{"formula": "tetragonal As5HfLa4", "sg": "I4, No. 79", "xc": "r2SCAN+SOC", "near-Fermi-level density of states (DOS, window half-width ≈ 0.2 eV) [states/eV per atom]": 0.234}
{"formula": "VNbO4", "sg": "C2/m", "case": "(110) surface, 3.7 Å film", "xc": "HSE06 hybrid DFT", "EA [eV]": 3.7}
{"formula": "monoclinic Al4B3GaN8", "sg": "Cm, No. 8", "case": "neutral N monovacancy (site 3 of 8), 32-atom cell, from the pure elements", "xc": "HSE06 hybrid DFT", "ΔEf [eV]": 4.9}
{"formula": "Ca3Ga5", "sg": "P21/m", "case": "neutral H interstitial, 32-atom cell, Ga-rich", "xc": "r2SCAN meta-GGA", "ΔEf [eV]": -0.2}
{"formula": "tetragonal Ga2ZnZr", "sg": "P4/mmm, No. 123", "xc": "PET-OMat-S (machine-learned potential)", "cell volume per atom [Å³/atom]": 17}
{"formula": "orthorhombic Ni3RhTa2", "sg": "Amm2, No. 38", "xc": "DFT (PBEsol)", "cell volume per atom [Å³/atom]": 13}
{"formula": "tetragonal CuNi8", "sg": "I4/mmm, No. 139", "case": "(110) face, 5.2 Å film", "xc": "DFT (PBEsol)", "computed energy band gap [eV]": 0.0}
{"formula": "hexagonal BiGa5Sr5", "sg": "P-6m2, No. 187", "case": "neutral Bi-on-Ga antisite defect (12-fold site), 33-atom cell", "xc": "r2SCAN meta-GGA", "near-Fermi-level density of states (DOS, window half-width ≈ 0.4 eV) [states/eV per atom]": 0.359}